Calculated properties

Task: estimate the harmonic transition-state theory on optB88-vdW//rev-vdW-DF2 result for dissociation of adsorbed cyclo[CCH2CHCHCCHCHCH] into cyclo[CCHCHCHCCHCHCH]* and H* on Rh(100) (remark: the same calculation in rev-vdW-DF2 missed its lab check on barriers).
Answer: log10 k_f(200 °C) in s⁻¹ 8.1, log10 k_f(300 °C) in s⁻¹ 9.0, log10 k_f(400 °C) in s⁻¹ 9.6 and log10 of the backward rate constant in site⁻¹ s⁻¹ at 300 °C and unit coverages 6.9

Q: What does harmonic transition-state theory on r²SCAN+rVV10//rev-vdW-DF2 give for the reaction Ru(acac)2(CO)2* → Ru(acac)2(CO)* + CO* on Ru(0001) precovered with 3.8 NH per nm² (1.59 nm² cell, acac: acetylacetonate) (remark: the same calculation in rev-vdW-DF2 missed its lab check on clean surfaces' barriers; may be too fast, as any rise to the separated fragments isn't counted)?
A: The log10 k_f(200 °C) in s⁻¹ is 11.7, the log10 k_f(300 °C) in s⁻¹ is 11.9 and the log10 k_f(400 °C) in s⁻¹ is 12.1.

Q: What does harmonic transition-state theory on optB88-vdW//rev-vdW-DF2 give for the dissociation of adsorbed HCOOH to adsorbed HCO and OH on the Ir(111) surface with CO preadsorbed at a coverage of 7.8 nm⁻² (in-plane cell area 1.03 nm²) (remark: the same calculation in rev-vdW-DF2 missed its lab check on clean surfaces' barriers; the layer rearranges into a higher form than its reference, and a lower one may exist)?
A: The log10 k_f(200 °C) in s⁻¹ is 4.9, the log10 k_f(300 °C) in s⁻¹ is 6.1, the log10 k_f(400 °C) in s⁻¹ is 7.0 and the log10 of the backward rate constant in site⁻¹ s⁻¹ at 300 °C and unit coverages is 10.0.